DFT results

## bare Ru(0001) slab, HfI4 adsorbed on a full inhibitor layer of trimethoxy(propyl)silane (bound by Si(nPr)(OMe)3 → SiC6H15O3* + ½ H2; 1.9 per nm²), 1.57 nm² supercell
transition-state theory on optB88-vdW//r2SCAN+rVV10 results
remark: not checked against measurements; with estimated vibrations
Ea(molecular desorption, 250 °C) in the Arrhenius rate law: 0.74 eV
log10 of the rate constant for non-dissociative desorption in s⁻¹ at 150 °C: 9.0
log10 of the rate constant for non-dissociative desorption in s⁻¹ at 250 °C: 10.7
log10 of the rate constant for non-dissociative desorption in s⁻¹ at 350 °C: 11.8

## a-HfO₂ (6.7 OH/nm²), H2O adsorbed on a full inhibitor layer of butanethiol (bound by BuSH + OH* → C4H9S* + H2O; 3.3 per nm²), 1.19 nm² supercell
transition-state theory on optB88-vdW//r2SCAN+rVV10 results
remark: r2SCAN+rVV10 missed its lab check on layers' densities and losses; one patch of a glass that a learned potential made
Ea(molecular desorption, 250 °C) in the Arrhenius rate law: 0.48 eV
log10 of the rate constant for non-dissociative desorption in s⁻¹ at 150 °C: 10.4
log10 of the rate constant for non-dissociative desorption in s⁻¹ at 250 °C: 11.5
log10 of the rate constant for non-dissociative desorption in s⁻¹ at 350 °C: 12.3
log10 of the rate constant for non-dissociative desorption in s⁻¹ at 450 °C: 12.8

## amorphous Si₃N₄ with 4.3×10¹⁴ cm⁻² NH₂ and 4.3×10¹⁴ cm⁻² NH, HfCl4 adsorbed on a full inhibitor layer of acetic acid (bound by AcOH + NH2* → C2H3O2* + NH3; 4.3 per nm²), less one molecule per cell,, 1.16 nm² supercell
transition-state theory on HSE06-D3(BJ)//r2SCAN+rVV10 results
remark: not checked against measurements; one patch of a glass that a learned potential made; the slab has a lower form; with estimated vibrations
Ea(molecular desorption, 250 °C) in the Arrhenius rate law: 2.19 eV
log10 of the rate constant for non-dissociative desorption in s⁻¹ at 150 °C: -9.1
log10 of the rate constant for non-dissociative desorption in s⁻¹ at 250 °C: -4.1
log10 of the rate constant for non-dissociative desorption in s⁻¹ at 350 °C: -0.7

## a-SiO₂ (4.1 OH/nm²), Mo(CO)6 adsorbed on a full inhibitor layer of pivalic acid (bound by tBuCOOH + OH* → C5H9O2* + H2O; 2.8 per nm²), less one molecule per cell,, 1.45 nm² supercell
transition-state theory on HSE06-D3(BJ)//r2SCAN+rVV10 results
remark: not checked against measurements; one patch of a glass that a learned potential made; the slab has a lower form; with estimated vibrations
Ea(molecular desorption, 250 °C) in the Arrhenius rate law: 0.63 eV
log10 of the rate constant for non-dissociative desorption in s⁻¹ at 150 °C: 8.9
log10 of the rate constant for non-dissociative desorption in s⁻¹ at 250 °C: 10.3
log10 of the rate constant for non-dissociative desorption in s⁻¹ at 350 °C: 11.3

## clean TiN (100) facet, RuO4 adsorbed on a full inhibitor layer of butanethiol (bound by BuSH → C4H9S* + ½ H2; 5.6 per nm²), 1.78 nm² supercell
transition-state theory on optB88-vdW//r2SCAN+rVV10 results
remark: not checked against measurements; the reference layer relaxed to a lower form; with estimated vibrations
Ea(molecular desorption, 250 °C) in the Arrhenius rate law: 0.50 eV
log10 of the rate constant for non-dissociative desorption in s⁻¹ at 150 °C: 9.4
log10 of the rate constant for non-dissociative desorption in s⁻¹ at 250 °C: 10.6
log10 of the rate constant for non-dissociative desorption in s⁻¹ at 350 °C: 11.3

## hydroxylated (1̄11) surface of monoclinic ZrO₂, with 4.5 bridging OH groups per nm², tricarbonyl(trimethylenemethane)ruthenium adsorbed on a full inhibitor layer of butanal (bound by butanal + H* → C4H9O*; 3.0 per nm²), less one molecule per cell,, 1.33 nm² supercell
transition-state theory on HSE06-D3(BJ)//r2SCAN+rVV10 results
remark: not checked against measurements; with estimated vibrations
Ea(molecular desorption, 250 °C) in the Arrhenius rate law: 0.99 eV
log10 of the rate constant for non-dissociative desorption in s⁻¹ at 150 °C: 6.5
log10 of the rate constant for non-dissociative desorption in s⁻¹ at 250 °C: 8.7
log10 of the rate constant for non-dissociative desorption in s⁻¹ at 350 °C: 10.3

## a-Ta₂O₅ (4.7 OH/nm²), tricarbonyl(trimethylenemethane)ruthenium adsorbed on a full inhibitor layer of trimethoxy(propyl)silane (bound by Si(nPr)(OMe)3 + H* → SiC5H13O2* + CH4O; 1.6 per nm²), 1.27 nm² supercell
transition-state theory on optB88-vdW//r2SCAN+rVV10 results
remark: not checked against measurements; one patch of a glass that a learned potential made; the slab has a lower form; with estimated vibrations
Ea(molecular desorption, 250 °C) in the Arrhenius rate law: 0.77 eV
log10 of the rate constant for non-dissociative desorption in s⁻¹ at 150 °C: 8.3
log10 of the rate constant for non-dissociative desorption in s⁻¹ at 250 °C: 10.1
log10 of the rate constant for non-dissociative desorption in s⁻¹ at 350 °C: 11.3

## bare Pt(111) slab, MoOCl4 adsorbed, 1.07 nm² supercell
transition-state theory on r2SCAN+rVV10 results
remark: its electronic state is in doubt
Ea(molecular desorption, 250 °C) in the Arrhenius rate law: 2.47 eV
log10 of the pre-exponential for desorption of the adsorbed molecule without reaction, in s⁻¹, at 250 °C: 17.1
log10 of the rate constant for non-dissociative desorption in s⁻¹ at 150 °C: -12.3
log10 of the rate constant for non-dissociative desorption in s⁻¹ at 250 °C: -6.7
log10 of the rate constant for non-dissociative desorption in s⁻¹ at 350 °C: -2.9
log10 of the rate constant for non-dissociative desorption in s⁻¹ at 450 °C: -0.1

## a-TiO₂ (4.1 OH/nm²), Hf(NO3)4 adsorbed, 1.46 nm² supercell
transition-state theory on r2SCAN+rVV10 results
remark: not checked against measurements; one patch of a glass that a learned potential made
Ea(molecular desorption, 250 °C) in the Arrhenius rate law: 1.70 eV
log10 of the pre-exponential for desorption of the adsorbed molecule without reaction, in s⁻¹, at 250 °C: 20.0
log10 of the rate constant for non-dissociative desorption in s⁻¹ at 150 °C: -0.2
log10 of the rate constant for non-dissociative desorption in s⁻¹ at 250 °C: 3.7
log10 of the rate constant for non-dissociative desorption in s⁻¹ at 350 °C: 6.3
log10 of the rate constant for non-dissociative desorption in s⁻¹ at 450 °C: 8.2

## bare W(110), MoO2Cl2 adsorbed on a full inhibitor layer of pyridine (bound by pyridine → C5H4N* + ½ H2; 4.7 per nm²), 1.48 nm² cell
transition-state theory on r2SCAN+rVV10 results
remark: not checked against measurements; it binds more strongly between the inhibitors; the adsorbed precursor is ionized, so this holds only at about one per cell; with estimated vibrations
Ea(molecular desorption, 400 °C) in the Arrhenius rate law: 0.87 eV
log10 of the pre-exponential for desorption of the adsorbed molecule without reaction, in s⁻¹, at 400 °C: 16.4
log10 of the rate constant for non-dissociative desorption in s⁻¹ at 250 °C: 8.0
log10 of the rate constant for non-dissociative desorption in s⁻¹ at 400 °C: 9.9
log10 of the rate constant for non-dissociative desorption in s⁻¹ at 550 °C: 11.1

## bare amorphous Al2O3, (dimethylamino)trimethylsilane adsorbed, 1.11 nm² cell
transition-state theory on rev-vdW-DF2//r2SCAN+rVV10 results
remark: this method missed its lab check on desorption; one patch of a glass that a learned potential made
Ea(molecular desorption, 250 °C) in the Arrhenius rate law: 1.62 eV
log10 of the rate constant for non-dissociative desorption in s⁻¹ at 150 °C: -0.2
log10 of the rate constant for non-dissociative desorption in s⁻¹ at 250 °C: 3.5
log10 of the rate constant for non-dissociative desorption in s⁻¹ at 350 °C: 6.0
log10 of the rate constant for non-dissociative desorption in s⁻¹ at 450 °C: 7.8

## bare Co(0001), bis(cyclopentadienyl)cobalt adsorbed on a full inhibitor layer of (dimethylamino)trimethylsilane (bound by SiMe3(NMe2) → SiC5H14N* + ½ H2; 2.0 per nm²), less one molecule per cell,, 1.47 nm² cell
transition-state theory on rev-vdW-DF2//r2SCAN+rVV10 results
remark: not checked against measurements; with estimated vibrations
Ea(molecular desorption, 250 °C) in the Arrhenius rate law: 1.03 eV
log10 of the rate constant for non-dissociative desorption in s⁻¹ at 150 °C: 4.2
log10 of the rate constant for non-dissociative desorption in s⁻¹ at 250 °C: 6.5
log10 of the rate constant for non-dissociative desorption in s⁻¹ at 350 °C: 8.1